Simulation summary

Q: What does rev-vdW-DF2 give for AcSbTe (P4/nmm)?
A: The energy above the lowest-energy combination of other phases is 6 meV per atom and the N(E_F) is 0.22 per eV per atom.

Q: What does r²SCAN give for CaSnO3 (Cmcm)?
A: The energy above the lowest-energy combination of other phases is 33 meV per atom.

Q: What does r²SCAN give for K3V5O14 (P31m)?
A: The energy above the lowest-energy combination of other phases is 31 meV per atom.

Q: What does r²SCAN give for Li2PbSn2 (Cmmm)?
A: The energy above the lowest-energy combination of other phases is 52 meV per atom and the N(E_F) is 0.34 per eV per atom.

Task: estimate the r²SCAN+rVV10 result for Hf2NbIn (P4/mmm).
Answer: energy above the lowest-energy combination of other phases -11 meV per atom and N(E_F) 0.83 per eV per atom

Q: What does r²SCAN+rVV10 give for Rb2PtC2 (P-3m1)?
A: The energy above the lowest-energy combination of other phases is -34 meV per atom.

Task: estimate the r²SCAN+rVV10 result for PbGe2Se2S (Cc).
Answer: energy above the lowest-energy combination of other phases 44 meV per atom

Q: What does r²SCAN give for LaZnSn (P-6m2)?
A: The energy above the lowest-energy combination of other phases is 32 meV per atom.

Q: What does r²SCAN+D4 give for TeCl3F3 (R3m)?
A: The energy above the lowest-energy combination of other phases is 18 meV per atom.

Q: What does r²SCAN+rVV10 give for Na3BiO4 (P2/c)?
A: The energy above the lowest-energy combination of other phases is -89 meV per atom.

Q: What does r²SCAN give for Cs2Pb2Si4O11 (C2)?
A: The energy above the lowest-energy combination of other phases is 19 meV per atom.

Task: estimate the r²SCAN result for ThSbAs (P4/nmm).
Answer: energy above the lowest-energy combination of other phases -18 meV per atom and N(E_F) 0.26 per eV per atom

Task: estimate the r²SCAN result for Li5BCH2 (P-6m2).
Answer: energy above the lowest-energy combination of other phases 45 meV per atom

Q: What does r²SCAN+rVV10 give for CsNa2As (Fm-3m)?
A: The energy above the lowest-energy combination of other phases is 86 meV per atom.

Q: What does r²SCAN give for NaBaLuF6 (P312)?
A: The energy above the lowest-energy combination of other phases is 73 meV per atom.

Task: estimate the r²SCAN result for BeW2O7 (Pnn2).
Answer: energy above the lowest-energy combination of other phases 94 meV per atom